CaMg2Mn2(CN2)5 (P-1); r2SCAN+rVV10; electron effective mass: 2.15 m0
LiMg2AlV4O8 (C222); r2SCAN+U, without spin-orbit coupling, over all directions; electron effective mass: 0.46 m0
Zn4Ta2O9 (P-3c1), carriers: electrons; HSE06 with spin-orbit coupling where it matters, over all directions; electron effective mass: 0.53 m0
SiC (silicon carbide) (Pbam); r2SCAN, without spin-orbit coupling, over all directions; electron effective mass: 0.49 m0 [experiment: SiC (α, P63mc): electron mass 0.6 m_e (averaged effective mass)]